DFT results

r²SCAN run on monoclinic zirconium oxide, Hf substituting for Zr paired with Ti substituting for Zr, q = 0 (remark: such values missed their lab check) finished: initial-state O 1s core-level shift ΔEB with respect to the perfect crystal for the atom at 1.2 Å from the defect centre = -0.05 eV, initial-state O 1s core-level shift ΔEB with respect to the perfect crystal for the atom at 1.5 Å from the defect centre = -0.15 eV, initial-state O 1s core-level shift ΔEB with respect to the perfect crystal for the atom at 2.3 Å from the defect centre = 0.37 eV, O 1s core-electron binding energy shift ΔCEBE referenced to defect-free bulk (initial-state model, mean of 2 atoms at a distance of 2.7 Å from the defect centre) = -0.01 eV, initial-state O 1s core-level shift ΔEB with respect to the perfect crystal for the atom at 2.8 Å from the defect centre = 0.17 eV, initial-state O 1s core-level shift ΔEB with respect to the perfect crystal for the atom at 2.9 Å from the defect centre = -0.07 eV
r²SCAN run on hexagonal lanthanum(III) oxide, Cr substituting for La, q = +3 (remark: such values missed their lab check) finished: O 1s core-electron binding energy shift ΔCEBE referenced to defect-free bulk (initial-state model, mean of 2 atoms at a distance of 1.6 Å from the defect centre) = 3.16 eV, O 1s core-electron binding energy shift ΔCEBE referenced to defect-free bulk (initial-state model, mean of 2 atoms at a distance of 1.7 Å from the defect centre) = 3.15 eV, initial-state O 1s core-level shift ΔEB with respect to the perfect crystal for the atom at 3.5 Å from the defect centre = -0.02 eV, O 1s core-electron binding energy shift ΔCEBE referenced to defect-free bulk (initial-state model, mean of 2 atoms at a distance of 3.6 Å from the defect centre) = 0.00 eV, initial-state O 1s core-level shift ΔEB with respect to the perfect crystal for the atom at 4.4 Å from the defect centre = 0.40 eV